DFT results

According to DFT (r2SCAN), Y3Mg3PdAg2 (P-62m) has a volume of 22.9 Å³ per atom.
According to DFT (r2SCAN), ScPt9Ga2 (P4/mmm) has a field gradient Vzz (Sc) of -0.05 ×10²¹ V/m², a field gradient's asymmetry (Sc) of 0.00, a quadrupole coupling size (Sc) of 0.258 MHz, a highest NQR line (Sc) of 0.055 MHz and a field gradient Vzz (Ga) of -0.04 ×10²¹ V/m².
According to DFT (r2SCAN), PbReO4I (Pmn21) has an electron effective mass of 2.90 electron masses.
According to DFT (r2SCAN), Zr5Sb3N (P63/mcm) has a mean Bader basin volume (Zr) of 15.5 Å³, a mean Bader basin volume (Sb) of 29.1 Å³ and a mean Bader basin volume (N) of 12.6 Å³.